Computed values

The point defect Ta_i in wurtzite BeO was studied in DFT (r2SCAN) (remark: this charge state isn't settled), where its nearest-neighbour distance dNN of Ta (neighbour: O), charge +5 equals 1.87 Å, its nearest-neighbour distance dNN of Ta (neighbour: O), charge 0 equals 2.01 Å, its nearest-neighbour distance dNN of Ta (neighbour: O), charge -1 equals 1.85 Å, its nearest-neighbour distance dNN of Ta (neighbour: O), charge -2 equals 1.97 Å, its nearest-neighbour distance dNN of Ta (neighbour: O), charge -3 equals 2.09 Å and its nearest-neighbour distance dNN of Ta (neighbour: Be), charge -5 equals 1.93 Å.